{"compound": "Cd3Hg2S4Se", "space_group": "I-4m2, no. 119", "method": "DFT (PBEsol)", "volume [Å3/atom]": 25.7}
{"compound": "Al2CuNiRu2", "space_group": "P4mm, no. 99", "system": "uniaxially strained by +0.5% along [100]", "method": "r2SCAN meta-GGA", "volume [Å3/atom]": 12.6}